DFT results

Na2LiInBr4 [Cmcm]
functional: r2SCAN+rVV10
average atomic basin volume of sodium from Bader analysis: 9.6 Å³
average atomic basin volume of lithium from Bader analysis: 3.6 Å³
average atomic basin volume of indium from Bader analysis: 31.2 Å³
average atomic basin volume of bromine from Bader analysis: 41.5 Å³

Y2InSe [R-3m]
functional: r2SCAN+rVV10
ε″ (interband, 0.5 eV): 7.0
ε″ (interband, 0.75 eV): 12
ε″ (interband, 1 eV): 23
ε″ (interband, 1.25 eV): 25
ε″ (interband, 1.5 eV): 24
ε″ (interband, 2 eV): 15

NaAgSnBr4 [Imma]
functional: r2SCAN+rVV10
electron effective mass: 0.51 m_0

RbCa(CO3)F [P-6m2]
functional: r2SCAN meta-GGA
conduction-band effective mass parallel to the ab plane: 0.59 m_0
electron effective mass along c: 0.55 m_0

Na4PbCe3S8 [R-3m]
functional: r2SCAN meta-GGA
Fermi-level density of states g(EF) in the presence of SOC: 0.93 per eV per atom

LaRuAsF [P4/nmm]
functional: r2SCAN meta-GGA
4s orbital population per As atom (occupied states): 1.5
mean energy of the filled arsenic 4s states measured from the Fermi level: -12.05 eV
4p orbital population per As atom (occupied states): 3.5
mean energy of the filled arsenic 4p states measured from the Fermi level: -4.30 eV
2p orbital population per F atom (occupied states): 5.5
mean energy of the filled fluorine 2p states measured from the Fermi level: -7.67 eV

ScNb3Mn8 [Cm]
functional: r2SCAN meta-GGA
volume: 15 Å3/atom

Pb2GdTaO6 [C2/m]
functional: r2SCAN meta-GGA
calculated smallest direct band-gap energy Eg,dir: 2.54 eV
calculated band gap with SOC: 2.08 eV

Ba4Nb3VO12 [Im-3m]
functional: r2SCAN+U
DOS(EF): 0.15 per eV per atom

Sr6ZnIn3 [P21/m]
functional: r2SCAN meta-GGA
Sr 4d PDOS at EF (states/eV/Sr atom): 0.38
Zn 3d PDOS at EF (states/eV/Zn atom): 0.005
In 5s PDOS at EF (states/eV/In atom): 0.038
In 5p PDOS at EF (states/eV/In atom): 0.26

xanthiosite (Ni3(AsO4)2) [P21/c]
functional: r2SCAN+U shifted to the HSE06 gap
refractive index n at 32° from [100] (λ = 589 nm): 1.91
refractive index at 589 nm at 29° to the c axis: 1.96
n (E ∥ b, λ = 589 nm): 1.97

La9In4 [I4/m]
functional: r2SCAN meta-GGA
volume: 34 Å3/atom

Ba2RuF8 [C2/m]
functional: r2SCAN meta-GGA
5p orbital population per Ba atom (occupied states): 5.9
centroid of the occupied Ba 5p PDOS (E_VBM = 0): -10.74 eV
4d orbital population per Ru atom (occupied states): 5.6
centroid of the occupied Ru 4d PDOS (E_VBM = 0): -3.84 eV
2p orbital population per F atom (occupied states): 5.7
centroid of the occupied F 2p PDOS (E_VBM = 0): -4.07 eV

LaB2O4F [Pbca]
functional: r2SCAN meta-GGA
pressure coefficient of the band gap dE_g/dP: 58.0 meV/GPa
calculated derivative of the band gap with respect to ln V: -4.76 eV
bulk modulus −V(∂P/∂V): 82.0 GPa

Ba2MgGa2P4 [C2/m]
functional: HSE06 hybrid DFT
calculated smallest direct band-gap energy Eg,dir: 1.19 eV
calculated band gap with SOC: 0.91 eV

ZnGa2Br8 [C2/m]
functional: r2SCAN+rVV10
calculated VBM–CBM gap: 3.4 eV

Tl2Au2ThTe4 [C2/m]
functional: r2SCAN+rVV10 shifted to the HSE06 gap
refractive index in the long-wavelength limit: 3.53
optical dielectric constant: 12.5
index of refraction n for 589 nm light: 4.52
zero-frequency electronic birefringence Δn(0): 0.175
birefringence at 589 nm: 0.359
direct absorption onset at α = 1 μm⁻¹: 1.29 eV

Pd2Cu5Zn [Pbam]
functional: r2SCAN meta-GGA
ωp: 5.78 eV
rms Fermi velocity ⟨v_F²⟩^(1/2): 8.59 ×10⁵ m/s
ρ0 × λ: 13.4 ×10⁻¹⁶ Ω m²
smallest principal plasma frequency: 5.67 eV
largest principal plasma frequency: 5.94 eV
ρ0λ along the best axis: 12.4 ×10⁻¹⁶ Ω m²

HfCoB4 [Cmmm]
functional: r2SCAN meta-GGA
bulk modulus: 255 GPa

La6SnSb [P4/mmm]
functional: r2SCAN meta-GGA
real part of the dielectric function at 633 nm: -11
imaginary dielectric function ε2(633 nm): 18

Hf6Fe5Cu [Immm]
functional: r2SCAN meta-GGA
distance between the nearest hafnium and iron atoms: 2.70 Å
distance between the nearest hafnium and copper atoms: 2.75 Å

AgBiCo2F8 [Cmmm]
functional: r2SCAN+U
hole mass along the a-axis: 1.9 m_0
hole effective mass along [010]: 15 m_0

Bi5Cu2O12 [C2/m]
functional: r2SCAN+U
magnetic moment at the Cu site: 0.97 μ_B

ZnFeSnF6 [C2]
functional: r2SCAN+U
volume: 14 Å3/atom